DFT results

We ran DFT (r2SCAN) on Ga incorporated on the Al sublattice (next to 2 Al, 4 B and 8 Ru) in Al3Ru4B2 (P4/mmm, #123) (1 out of 12) and found that its electronic DOS in a window of about ±0.4 eV centered on the Fermi energy is 0.264 states/eV per atom.
When NbPtCu4 (F-43m) is calculated with rSCAN (remark: doubtful: the average over energy may be far from the value at the Fermi level itself, and can even change the other way), the electronic DOS in a window of about ±0.4 eV centered on the Fermi energy is 0.466 states/eV per atom.
We ran DFT-PBEsol on Pt4Rh3 (Fmmm, #69) and found that its electronic DOS in a window of about ±0.4 eV centered on the Fermi energy is 1.535 states/eV per atom.
We ran DFT (r2SCAN) on Ir incorporated on the Al sublattice in C11b AlCr2 (1 out of 9) and found that its electronic DOS in a window of about ±0.4 eV centered on the Fermi energy is 0.783 states/eV per atom.
When a neutral B interstitial defect in Al3Cu2Sr (Cmcm, #63) (supercell of 24 atoms) is calculated with r²SCAN+D3(BJ)-ATM+SOC, the electronic DOS in a window of about ±0.4 eV centered on the Fermi energy is 0.304 states/eV per atom.
We ran hybrid DFT (HSE06) on a neutral Mn vacancy in MnPt5P (P4/mmm) (28-atom cell) and found that its electronic DOS in a window of about ±0.4 eV centered on the Fermi energy is 0.411 states/eV per atom, its spin polarization around the Fermi energy is 4.65 %, its total spin magnetic moment of the cell is 14.83 Bohr magnetons and its maximum local spin moment is 4.457 Bohr magnetons.
We ran r²SCAN+SOC on Ir substituting for Pt in L10 CoPt (P4/mmm) (6.25% Ir) and found that its electronic DOS in a window of about ±0.4 eV centered on the Fermi energy is 0.874 states/eV per atom, its total spin magnetic moment of the cell is 38.52 Bohr magnetons, its maximum local spin moment is 2.104 Bohr magnetons and its maximum absolute site-resolved orbital moment m_orb is 0.101 Bohr magnetons.
We ran DFT-PBEsol on Ag incorporated on the Pt sublattice in Al4Ni2PtRu (P4/mmm, #123) (1 out of 4) and found that its electronic DOS in a window of about ±0.4 eV centered on the Fermi energy is 0.402 states/eV per atom.